Crystal, Space group, Case, Functional, Remark, Result
Au₃Ag₃Al₂, "P6̄2m, No. 189", "substitutional copper on the gold site, 1 in 9", DFT-PBEsol, -, electronic DOS in a window of about ±0.4 eV centered on the Fermi energy 0.212 states/eV per atom
YPt2Al3, P-3m1, "neutral Pt vacancy, 54-atom cell", r2SCAN+D3(BJ), doubtful, electronic DOS in a window of about ±0.4 eV centered on the Fermi energy 0.360 states/eV per atom
FeZrAs₂, "P4/nmm, No. 129", "neutral arsenic self-interstitial, 32-atom cell", DFT (LDA), -, electronic DOS in a window of about ±0.4 eV centered on the Fermi energy 0.607 states/eV per atom
LaMn₂SiN, "Cmcm, No. 63", "substitutional bismuth on the manganese site, 1 in 12", DFT-PBEsol, not the ground state; doubtful, electronic DOS in a window of about ±0.4 eV centered on the Fermi energy 0.683 states/eV per atom; near-EF spin polarization -2.14 %; net spin magnetization integrated over the cell 1.861 μB; largest on-site spin moment 2.188 μB
Ca₃LaTi₄O₁₂, "Pm, No. 6", "substitutional sulfur on the oxygen site (site 4 of 8), 1 in 24", HISS, -, electronic DOS in a window of about ±0.4 eV centered on the Fermi energy 0.141 states/eV per atom
CuPtF6, R-3, -, WC, -, electronic DOS in a window of about ±0.4 eV centered on the Fermi energy 0.406 states/eV per atom; near-EF spin polarization -77.13 %; largest on-site spin moment 0.615 μB
Ti₂ZrMoC₄, "R3m, No. 160", "neutral missing carbon atom (next to 3 Mo and 3 Zr), 32-atom cell", DFT-PBEsol, "doubtful: the average over energy may be far from the value at the Fermi level itself, and can even change the other way", electronic DOS in a window of about ±0.4 eV centered on the Fermi energy 0.286 states/eV per atom
ScNi₄As₂, "P4₂/mnm, No. 136", "neutral missing nickel atom, 28-atom cell", HSEsol, -, electronic DOS in a window of about ±0.4 eV centered on the Fermi energy 0.493 states/eV per atom
MgRh₂In, "Fm3̄m, No. 225", "substitutional silver on the magnesium site, 12.5% Ag", DFT-PBEsol, -, electronic DOS in a window of about ±0.4 eV centered on the Fermi energy 0.426 states/eV per atom
ScPd₂Pb, "Fm3̄m, No. 225", "substitutional bismuth on the lead site, 25% Bi", DFT (r2SCAN), -, electronic DOS in a window of about ±0.4 eV centered on the Fermi energy 0.444 states/eV per atom
Ba₂P, "Cmce, No. 64", -, SCAN+rVV10, -, electronic DOS in a window of about ±0.4 eV centered on the Fermi energy 0.536 states/eV per atom
NbRu₄CuAl₄, "Amm2, No. 38", "neutral ruthenium-on-aluminum antisite (next to 6 Al, 2 Cu and 6 Ru), 40-atom cell", DFT (r2SCAN), -, electronic DOS in a window of about ±0.4 eV centered on the Fermi energy 0.350 states/eV per atom
Hf₂Ge, "I4/mcm, No. 140", -, vdW-DF3-opt1, -, electronic DOS in a window of about ±0.4 eV centered on the Fermi energy 0.455 states/eV per atom
Cu₆GaO₈, "I4/mmm, No. 139", -, r2SCAN+rVV10, -, electronic DOS in a window of about ±0.4 eV centered on the Fermi energy 0.429 states/eV per atom
ordered Ta₀.₅Nb₀.₅Ir₂, "P1, No. 1", -, DFT-PBEsol, -, electronic DOS in a window of about ±0.4 eV centered on the Fermi energy 0.675 states/eV per atom; enthalpy of mixing ΔH_mix from the C2/m end members TaIr₂ and NbIr₂ 0.312 meV per atom
PtCu2Al, I-4m2, "Ge substituting for Al, 1 in 8", DFT (r2SCAN), -, electronic DOS in a window of about ±0.4 eV centered on the Fermi energy 0.335 states/eV per atom
Ta₂Mo₃, "R3̄m, No. 166", -, HSEsol, -, electronic DOS in a window of about ±0.4 eV centered on the Fermi energy 0.397 states/eV per atom
AgCu6In, P-6m2, "Mn substituting for Cu (site 1 of 2), 1 in 18", HSE12, -, electronic DOS in a window of about ±0.4 eV centered on the Fermi energy 0.190 states/eV per atom; near-EF spin polarization -4.46 %; net spin magnetization integrated over the cell 4.48 μB; largest on-site spin moment 4.424 μB
Pd₂Cd₅In, "P3m1, No. 156", -, AM05, -, electronic DOS in a window of about ±0.4 eV centered on the Fermi energy 0.310 states/eV per atom
ScZrSnC, "P6̄m2, No. 187", -, DFT (LDA), -, electronic DOS in a window of about ±0.4 eV centered on the Fermi energy 0.363 states/eV per atom
Ti₄MoWCr₆, "I4/mmm, No. 139", -, DFT (r2SCAN), "doubtful: a missing or small moment may come from starting with too little spin, or none", electronic DOS in a window of about ±0.4 eV centered on the Fermi energy 1.316 states/eV per atom; enthalpy of mixing ΔH_mix from the P4/mmm end members Ti₂WCr₃ and Ti₂MoCr₃ 41.52 meV per atom
MgZnAl, "P6̄2m, No. 189", -, MS-PBEl, -, electronic DOS in a window of about ±0.4 eV centered on the Fermi energy 0.333 states/eV per atom
Ti₆IrPd, "Pm3̄, No. 200", "neutral missing palladium atom, 32-atom cell", HSE12s, -, electronic DOS in a window of about ±0.4 eV centered on the Fermi energy 0.998 states/eV per atom
Sn3Ge4C, R3m, -, PBEsol+SOC, -, electronic DOS in a window of about ±0.4 eV centered on the Fermi energy 0.185 states/eV per atom
Sn₂GeSi₂C, "Cm, No. 8", -, DFT (r2SCAN), -, electronic DOS in a window of about ±0.4 eV centered on the Fermi energy 0.140 states/eV per atom
MgPd₄Zn₂Ga, "P4/mmm, No. 123", "neutral gallium-on-zinc antisite (next to 4 Mg and 8 Pd), 32-atom cell", hybrid DFT (HSE06), -, electronic DOS in a window of about ±0.4 eV centered on the Fermi energy 0.255 states/eV per atom
In₅AlN₅As, "P1, No. 1", "substitutional cadmium on the indium site (site 3 of 5), 1 in 10", SG4, -, electronic DOS in a window of about ±0.4 eV centered on the Fermi energy 0.071 states/eV per atom
AuAg₂In, "I4̄m2, No. 119", "substitutional mercury on the indium site, 1 in 8", hybrid DFT (HSE06), -, electronic DOS in a window of about ±0.4 eV centered on the Fermi energy 0.278 states/eV per atom
GdFe5, P6/mmm, "neutral Fe vacancy (8-fold site), 36-atom cell", DFT-PBEsol, -, electronic DOS in a window of about ±0.4 eV centered on the Fermi energy 1.071 states/eV per atom; near-EF spin polarization -5.39 %; net spin magnetization integrated over the cell 9.279 μB; largest on-site spin moment 7.138 μB
Mg5AuZn2, Fmmm, "neutral Au interstitial, 32-atom cell", r2SCAN+SOC, -, electronic DOS in a window of about ±0.4 eV centered on the Fermi energy 0.295 states/eV per atom
UWB4, Cmmm, "neutral U-on-W antisite, 24-atom cell", OFR2, -, electronic DOS in a window of about ±0.4 eV centered on the Fermi energy 0.704 states/eV per atom; near-EF spin polarization 4.38 %; largest on-site spin moment 1.154 μB
ScHf₂NiCu₂Al₃, "Amm2, No. 38", "neutral aluminum-on-nickel antisite, 36-atom cell", hybrid DFT (HSE06), -, electronic DOS in a window of about ±0.4 eV centered on the Fermi energy 0.408 states/eV per atom